PBE0 gives PbFCl-type SrClF a calculated lowest direct bandgap of 8.10 eV, a crystallographic density Dx of 3.94 g/cm³ and an energy relative to the most stable decomposition products of -36 meV atom⁻¹. r2SCAN predicts that CsClO₄ (P4₂/nmc) has a crystallographic density Dx of 3.20 g/cm³, an energy relative to the most stable decomposition products of 20 meV atom⁻¹ and a crystal binding energy relative to isolated atoms of 2.97 eV per atom. Experimentally, CsClO4 (orthorhombic, Pnma) has a density of 3.327 g/cm³ (277 K). r2SCAN predicts that NaRuF₄ (Fdd2) has a magnetization M of 0.00 Bohr magnetons per atom. r2SCAN gives Th₂OsN₄ (I4/mmm) a magnetization M of 0.00 Bohr magnetons per atom. HSE06 predicts that Na₂Cd(CO₃)₂ (R-3) has a calculated E_gap of 5.03 eV. r2SCAN predicts that RaCu₂S₂ (I4/mmm) has a crystallographic density Dx of 6.95 g/cm³, an energy relative to the most stable decomposition products of 36 meV atom⁻¹ and a crystal binding energy relative to isolated atoms of 4.08 eV per atom. PBE gives Ni₂HfGa (Fm-3m) a formation energy from the elements of -0.54 eV per atom. r2SCAN predicts that Cs₄NiO₂Br₃ (P-1) has a largest atomic magnetic moment of 0.65 μ_B, a magnetization of 0.03 T and an E(lowest non-FM order) − E(FM) of 0.0 meV per magnetic atom. HSEsol gives CuPS (C2/c) a volume of 17.4 A^3/atom. r²SCAN+U gives NiF₃ (I4₁/a) a magnetization M of 0.25 Bohr magnetons per atom. r2SCAN predicts that UTaN₂ (Pnma) has a formation energy from the elements of -1.49 eV per atom. r2SCAN gives CmB₃C₃ (Pm-3n) a volume of 8.2 A^3/atom. r2SCAN predicts that CsNaCr₂As₂ (P4/nmm) has a crystallographic density Dx of 3.75 g/cm³, an energy relative to the most stable decomposition products of 12 meV atom⁻¹, a crystal binding energy relative to isolated atoms of 2.83 eV per atom and a total density of states (TDOS) at EF of 0.36 per eV per atom. r²SCAN+rVV10 predicts that HgB₂C₈N₈ (P-3m1) has a volume of 16.3 A^3/atom. r2SCAN predicts that BaVS3 (P4/mmm) has a formation energy from the elements of -1.51 eV per atom. r²SCAN fit to orders predicts that RbFeZnP₂ (Cccm) (transition: Néel) has a Weiss constant from a fit to ordered spin states of -1328 K, a width of the magnon spectrum from mapping the energies of magnetic orders onto a spin model of 414 meV and a magnon velocity from energy mapping of 163.9 km s⁻¹. r2SCAN gives Cm₃NiPd₂ (Cmcm) a formation energy from the elements of -0.64 eV per atom. PBEsol+DMFT at 600 K, paramagnetic gives CrCl2 (Pnnm) (double counting: following, kelvin: 600) a paramagnetic bandgap Eg calculated with DMFT of 1.8 eV and a largest long-lived local moment along one axis in paramagnetic DMFT of 3.9 μ_B. r2SCAN predicts that Li₁₇Sr₂ (C2/m) has a volume of 25.1 A^3/atom. r²SCAN+U gives Na₄Fe₃O₈ (R-3m) (remark: the magnetic order is undecided) a magnetization M of 0.80 Bohr magnetons per atom. DD-RSH-CAM gives NaBC (P-6m2) a calculated E_gap of 1.08 eV. r2SCAN gives Tl₂RhF₅ (P4/mmm) a crystallographic density Dx of 6.62 g/cm³, an energy relative to the most stable decomposition products of 38 meV atom⁻¹ and a crystal binding energy relative to isolated atoms of 3.63 eV per atom. r2SCAN gives Ca₅Rh₉Si₄ (P-6m2) a volume of 16.8 A^3/atom. r²SCAN+rVV10 gives Zn(OCN)₂ (C2/m) a formation energy from the elements of -0.62 eV per atom. r2SCAN predicts that ScMgPt₂ (P4/mmm) has a formation energy from the elements of -1.14 eV per atom. r2SCAN predicts that CaPt₃B (P4mm) has a magnetization M of 0.00 Bohr magnetons per atom. r2SCAN predicts that CoPtBe₂ (Fm-3m) has a bulk modulus B of 225 GPa. r2SCAN gives Ba₂AuTl (Cmcm) a formation energy from the elements of -0.48 eV per atom. r2SCAN predicts that Y2Mg4Ga2Si (Amm2) has a volume of 21.4 A^3/atom. r2SCAN predicts that FeBe₄Al (F-43m) has a crystallographic density Dx of 3.63 g/cm³, an energy relative to the most stable decomposition products of -49 meV atom⁻¹, a crystal binding energy relative to isolated atoms of 4.10 eV per atom and a total density of states (TDOS) at EF of 0.26 per eV per atom. PBE gives perovskite TbScO₃ a formation energy from the elements of -3.52 eV per atom. r2SCAN gives CeMn₂Si₂ (I4/mmm) a volume of 17.6 A^3/atom.